DFT results

potassium metasilicate (#63) by r²SCAN → shear modulus 24.8 GPa, modulus of elasticity 64.2 GPa
CsRbCl2 (#225) by HSE06 → computed direct gap E_g^dir 6.60 eV
Na3VSe4 (#217) by r²SCAN → average electron effective mass 1.09 m_0
Pd3AuTl2Se (#166) by r2SCAN+rVV10 → mass density 12.11 g/cc, formation energy with respect to competing phases 105 meV per atom, E_coh per atom 3.72 eV/atom, total density of states (TDOS) at E_F 0.37 per eV per atom
BaIr2BP (I4mm) by r²SCAN → formation enthalpy -0.81 eV/atom
CsPbBrF2 (#99) by r²SCAN → mass density 5.11 g/cc, E_coh per atom 3.60 eV/atom
HoAuCd (P-62m) by r²SCAN (remark: 4f moments left out) → net magnetization 0.00 μ_B/atom
CaRhSi3 (#107) by r²SCAN → mass density 4.41 g/cc, E_coh per atom 4.95 eV/atom, total density of states (TDOS) at E_F 0.366 per eV per atom
tantalum monophosphide (#187) by r²SCAN → formation enthalpy -1.02 eV/atom
RbK2CuS2 (#15) by r2SCAN+rVV10 → formation enthalpy -1.07 eV/atom
KIr2As2 (#139) by r2SCAN+rVV10 → mass density 9.01 g/cc, formation energy with respect to competing phases -79 meV per atom, E_coh per atom 4.95 eV/atom, total density of states (TDOS) at E_F 0.25 per eV per atom
NbO2(ClO2) (#9) by r2SCAN+rVV10 → static ε_r 17.2